Simulation summary

We ran r²SCAN on DyCo12B6 (R-3m) and found that its elastic shear modulus is 118 GPa, its Young's modulus is 299 GPa, its Poisson ratio (ν) is 0.27, its density ρ is 8.39 g/cm3, its B is 218 GPa and its A_U is 0.25. When cubic FeNaCs2F6 (No. 225) is calculated with r2SCAN+U, the elastic shear modulus is 21.5 GPa, the Young's modulus is 55.2 GPa, the Poisson ratio (ν) is 0.28, the density ρ is 4.59 g/cm3, the B is 42.5 GPa and the A_U is 0.36. We ran r²SCAN on cubic MnCo3Te4 (No. 215) and found that its elastic shear modulus is 17.9 GPa, its Young's modulus is 43.8 GPa, its Poisson ratio (ν) is 0.23, its density ρ is 5.88 g/cm3, its B is 26.7 GPa and its A_U is 0.31. When orthorhombic Pb3O4BF (No. 57) is calculated with r2SCAN+rVV10, the elastic shear modulus is 15.9 GPa, the Young's modulus is 42.6 GPa, the Poisson ratio (ν) is 0.34, the density ρ is 8.16 g/cm3, the B is 41.8 GPa and the A_U is 0.44. When C21H18O7 (P1) is calculated with r2SCAN+rVV10, the elastic shear modulus is 5.5 GPa, the Young's modulus is 14.5 GPa, the Poisson ratio (ν) is 0.31, the density ρ is 1.53 g/cm3, the B is 11.5 GPa and the A_U is 2.3. When rhombohedral Al8Cr5 (No. 160) is calculated with r²SCAN, the elastic shear modulus is 63.0 GPa, the Young's modulus is 154 GPa, the Poisson ratio (ν) is 0.22, the density ρ is 4.08 g/cm3, the B is 91.8 GPa and the A_U is 0.01. Experiment gives Al8Cr5 (R3m) a density of 4.22 g/cm³ (γ, quenched from 1215 C, measured density). We ran r²SCAN on tetragonal HfBa2O2S2 (No. 139) and found that its elastic shear modulus is 48.9 GPa, its Young's modulus is 122 GPa, its Poisson ratio (ν) is 0.25, its density ρ is 6.20 g/cm3, its B is 75.4 GPa and its A_U is 1.4. When triclinic C12H10Cl3N2Sb (No. 2) is calculated with r2SCAN+rVV10, the elastic shear modulus is 7.2 GPa, the Young's modulus is 19.0 GPa, the Poisson ratio (ν) is 0.32, the density ρ is 2.05 g/cm3, the B is 13.0 GPa and the A_U is 19. When tetragonal NiTbBC (No. 129) is calculated with r²SCAN, the elastic shear modulus is 93.6 GPa, the Young's modulus is 237 GPa, the Poisson ratio (ν) is 0.27, the density ρ is 8.24 g/cm3, the B is 170 GPa and the A_U is 0.23. When orthorhombic WInO4 (No. 65) is calculated with r2SCAN+U, the elastic shear modulus is 91.8 GPa, the Young's modulus is 241 GPa, the Poisson ratio (ν) is 0.31, the density ρ is 8.29 g/cm3, the B is 209 GPa and the A_U is 1.8. When rhombohedral Al3AuHf2 (No. 166) is calculated with r²SCAN, the elastic shear modulus is 94.8 GPa, the Young's modulus is 233 GPa, the Poisson ratio (ν) is 0.23, the density ρ is 10.2 g/cm3, the B is 141 GPa and the A_U is 0.01. We ran r²SCAN on tetragonal MnAgOTe (No. 129) and found that its elastic shear modulus is 22.9 GPa, its Young's modulus is 61.8 GPa, its Poisson ratio (ν) is 0.35, its density ρ is 6.40 g/cm3, its B is 56.7 GPa and its A_U is 4.9. When BaAl2TeO6 (C2/c) is calculated with r²SCAN, the elastic shear modulus is 41.0 GPa, the Young's modulus is 102 GPa, the Poisson ratio (ν) is 0.24, the density ρ is 4.61 g/cm3, the B is 61.3 GPa and the A_U is 1.8. We ran r²SCAN on Sc5Se2 (C2/c) and found that its elastic shear modulus is 25.9 GPa, its Young's modulus is 69.1 GPa, its Poisson ratio (ν) is 0.33, its density ρ is 4.12 g/cm3, its B is 68.0 GPa and its A_U is 4.6. We ran r2SCAN+rVV10 on simple cubic Bi and found that its elastic shear modulus is 36.0 GPa, its Young's modulus is 87.4 GPa, its Poisson ratio (ν) is 0.21, its density ρ is 10.2 g/cm3, its B is 51.0 GPa and its A_U is 2.5. Experiment gives Bi (R-3m) a Young's modulus of 32 GPa (in tension) and a bulk modulus of 33 GPa (298 K). Experiment gives Bi (native bismuth, R-3m) a density of 9.8 g/cm³. Experiment gives Bi (rhombohedral, R-3m) a shear modulus of 12.411 GPa. Experiment gives Bi (α-As type, R-3m) a Poisson's ratio of 0.33. We ran r²SCAN on CaFe4As3 (Pnma) and found that its elastic shear modulus is 40.4 GPa, its Young's modulus is 102 GPa, its Poisson ratio (ν) is 0.27, its density ρ is 6.11 g/cm3, its B is 73.4 GPa and its A_U is 0.42. We ran r²SCAN on tetragonal Pd2SmSi2 (No. 139) and found that its elastic shear modulus is 61.8 GPa, its Young's modulus is 161 GPa, its Poisson ratio (ν) is 0.31, its density ρ is 8.02 g/cm3, its B is 138 GPa and its A_U is 0.27. When hexagonal HgPdPr (No. 189) is calculated with r²SCAN, the elastic shear modulus is 27.3 GPa, the Young's modulus is 74.3 GPa, the Poisson ratio (ν) is 0.36, the density ρ is 10.7 g/cm3, the B is 86.9 GPa and the A_U is 0.21. We ran r²SCAN on Fe2Pd6Zn (Fmmm) and found that its elastic shear modulus is 48.5 GPa, its Young's modulus is 133 GPa, its Poisson ratio (ν) is 0.37, its density ρ is 10.5 g/cm3, its B is 169 GPa and its A_U is 3.0. We ran r²SCAN on YScO3 (Pnma) and found that its elastic shear modulus is 89.5 GPa, its Young's modulus is 230 GPa, its Poisson ratio (ν) is 0.29, its density ρ is 4.93 g/cm3, its B is 176 GPa and its A_U is 0.15. Experiment gives it a density of 4.931 g/cm³ (perovskite, from unit-cell volume). When tetragonal ZnAuAgCu (No. 119) is calculated with r²SCAN, the elastic shear modulus is 25.8 GPa, the Young's modulus is 72.6 GPa, the Poisson ratio (ν) is 0.41, the density ρ is 12 g/cm3, the B is 130 GPa and the A_U is 12. We ran r2SCAN+rVV10 on orthorhombic ordered BaTe0.5Se1.5 (No. 71) and found that its elastic shear modulus is 18.4 GPa, its Young's modulus is 48.0 GPa, its Poisson ratio (ν) is 0.30, its density ρ is 5.33 g/cm3, its B is 37.9 GPa and its A_U is 2.9. We ran r²SCAN on cubic Ga12FeU4 (No. 229) and found that its elastic shear modulus is 68.4 GPa, its Young's modulus is 165 GPa, its Poisson ratio (ν) is 0.21, its density ρ is 9.71 g/cm3, its B is 94.6 GPa and its A_U is 0.02. When Ta3AlN (Cmcm) is calculated with r²SCAN, the elastic shear modulus is 105 GPa, the Young's modulus is 274 GPa, the Poisson ratio (ν) is 0.30, the density ρ is 13.4 g/cm3, the B is 232 GPa and the A_U is 0.78.